{"compound": "F13KSb4", "space_group": "I-4", "method": "r2SCAN", "elastic constant (C11) [GPa]": 35.6, "elastic constant (C12) [GPa]": 11.0, "elastic constant (C13) [GPa]": 16.1, "elastic constant (C33) [GPa]": 49.6, "elastic constant (C44) [GPa]": 10.9, "elastic constant (C66) [GPa]": 10.7}